Computed values

## O absorbed at a subsurface interstitial site of the Mo/Si-terminated tetragonal MoSi2(110) surface, 1.9 O/nm², most stable site at a depth of 2.15–4.3 Å
r2SCAN+rVV10 on rescaled rev-vdW-DF2 geometries results
remark: the same calculation in rev-vdW-DF2 missed its lab check on pure metals
energy of absorption of oxygen with respect to gaseous H2O minus H2 (negative when exothermic): 3.13 eV
ΔE relative to on-surface O: 4.17 eV

## atomic fluorine occupying a subsurface interstice of cobalt/silicon-terminated CoSi(100), 1.3 F/nm², most stable site at a depth of 2.15–4.3 Å
r2SCAN+rVV10 on rescaled rev-vdW-DF2 geometries results
remark: the same calculation in rev-vdW-DF2 missed its lab check on pure metals; the slab may have a lower magnetic state; the clean slab may be magnetic
energy of absorption per F atom from HF gas, releasing ½ H2 gas (negative for exothermic uptake): 4.85 eV

## B absorbed interstitially just under the (100) surface of Mo, 1.3 B/nm², most stable site at a depth of 2.15–4.3 Å
r2SCAN+rVV10 on rescaled rev-vdW-DF2 geometries results
remark: the same calculation in rev-vdW-DF2 missed its lab check on pure metals
reaction energy ΔE for BH3(g) → absorbed B + 3/2 H2(g) (ΔE < 0 exothermic): 0.37 eV
ΔE relative to on-surface B: 2.68 eV

## Si absorbed interstitially just under the (111) surface of Pd, 1.7 Si/nm², most stable site at a depth of 2.15–4.3 Å
BEEF-vdW on rescaled rev-vdW-DF2 geometries results
remark: the same calculation in rev-vdW-DF2 missed its lab check on pure metals; metastable, as a structure with a displaced host atom lies lower
absorption energy (Si taken from solid Si, negative if exothermic): -1.02 eV
ΔE relative to on-surface Si: 0.09 eV

## subsurface B interstitial at the Al-terminated NiAl(100) surface, 1.5 B atoms/nm², lowest-energy site within 2.15 Å below the surface
r2SCAN+rVV10 on rescaled rev-vdW-DF2 geometries results
remark: the same calculation in rev-vdW-DF2 missed its lab check on pure metals; the clean slab may be magnetic; a host atom moved far off its site; metastable, as a structure with a displaced host atom lies lower
reaction energy ΔE for BH3(g) → absorbed B + 3/2 H2(g) (ΔE < 0 exothermic): 1.10 eV

## subsurface interstitial C under the Ni-terminated δ-Ni2Si(100) surface, cell axes with b < a < c, 1.9 C/nm², most stable site within the top 2.15 Å
RPBE on rescaled rev-vdW-DF2 geometries results
remark: the same calculation in rev-vdW-DF2 missed its lab check on pure metals; the clean slab may be magnetic
energy of absorption of carbon with respect to gaseous CH4 minus 2 H2 (negative when exothermic): 3.35 eV